Zn3SSe2 (Cmc21), (100) surface, 5.9 Å film; rSCAN; EA: 3.42 eV
KI, (001) film, about 11 Å thick, with Cs for the outermost K; optB88-vdW; EA: 0.54 eV
tin(IV) selenide, neutral point defect Va_Sn in a sheet, +0.5% in-plane biaxial strain, 36-atom supercell; PBE; EA: 5.26 eV
Sr2AgAuBi2 intermetallic (P-6m2), (11-20) facet, slab thickness = 4.9 Å; PBE+D3(BJ); EA: 3.20 eV
W2MoS3Se3 (Cm), sheet, 2 layers; rev-vdW-DF2 (remark: doubtful); EA: 4.24 eV
GeSi3 (R3m), (11-20) facet, H-passivated thin film, t = 3.9 Å; PBEsol; EA: 2.98 eV
indium gallium sulfide In3GaS4, freestanding sheet; PBEsol (remark: doubtful); EA: 4.38 eV
Bi3SbTe6 (Pm), freestanding sheet, layer number N = 1; LDA; EA: 4.63 eV
tin platinum sulfide SnPtS4, freestanding sheet; PBE; EA: 4.80 eV
B2 potassium chloride, (110) facet, slab thickness = 13.6 Å; HSE06@PBE; EA: 1.10 eV; vs measured: KCl (Fm-3m): electron affinity = 0.413 eV
gallium orthophosphate (I-4), (100) facet, slab thickness = 10.0 Å; HSE06@PBE; EA: 4.82 eV
Zn4S3Te (P3m1), (11-20) facet, slab thickness = 5.9 Å; RPBE; EA: 3.23 eV
Ga3Al2AsSb4 (Imm2), (100) facet, slab thickness = 4.3 Å; PBEsol; EA: 4.16 eV
In4AlP5 (R3m), (11-20) surface, 8.3 Å film; PBEsol; EA: 3.99 eV
BiSc3Se2Te2S2, freestanding sheet; PBE+SOC (remark: doubtful); EA: 5.08 eV
HZO (I4_1/a), (110) facet, slab thickness = 7.1 Å; LDA; EA: 2.65 eV
lithium silver fluoride LiAgF4 (P2_1/c), (001) facet, slab thickness = 4.0 Å; r²SCAN; EA: 6.60 eV
GaAlN2, (11-20) film, about 8 Å thick, with In for the outermost Ga; PBE; EA: 3.92 eV
Hf6Se10TeS, freestanding sheet; PBEsol; EA: 5.02 eV
AlGaPAs (Pmc21), (010) surface, 13.6 Å film; MS2; EA: 4.10 eV
Bi3SbS3Te3, sheet; PBEsol (remark: doubtful); EA: 4.97 eV
MgSnSSe (R3m), (11-20) facet, slab thickness = 5.9 Å; LDA; EA: 3.52 eV
zinc-blende SiGe (F-43m), (110) surface, 7.9 Å film, hydrogen-capped; PBEsol; EA: 3.41 eV
cadmium zinc telluride CdZnTe2 (I-42d), (110) facet, slab thickness = 4.5 Å; HSE06@PBE; EA: 2.93 eV